DFT results

Crystal; Symmetry; System; Theory; Result
GaAlO₃; P6₃/mmc; temperature: 300, grain: 20; Boltzmann equation in PET-MAD, on a structure that the potential relaxed and DFT didn't; mean phonon thermal conductivity κph at room temperature and 20 nm grain size from the Boltzmann transport equation with a machine-learned interatomic potential 6.22 W/m·K
CdAu₂SnSe₄; C2/c; -; r²SCAN; "shear modulus of elasticity 10 GPa; modulus of elasticity 28 GPa"
MnCu₅AgBe₃; P4mm; -; r²SCAN; formation energy from the elements -0.02 eV/atom
Mg₂NiAl₃; P6₃/mmc; -; PBEsol; formation energy from the elements -0.24 eV/atom
WSi₄As₂P₄; P2₁/m; -; rev-vdW-DF2; magnetic moment 0.00 μB per atom
TiNbN2; I41/amd; -; a learned potential, on a structure that the potential relaxed and DFT didn't; "volume after relaxation with a machine-learning interatomic potential instead of DFT 9.99 Å^3/atom; energy of formation ΔEf from a machine-learned interatomic potential at the geometry optimized with that potential rather than DFT -1.450 eV/atom; ML-potential decomposition energy (negative if stable, structure relaxed by the potential and not by DFT) 85 meV atom⁻¹"
ReRu₃Si₄; Im-3m; (211) surface plane; r²SCAN; E_surf 2.26 J/m²
Al₂CTe; Pna2₁; -; r²SCAN; "theoretical density 4.30 g/cm^3; energy relative to competing phases 68 meV atom⁻¹; cohesive energy per atom 4.56 eV/atom"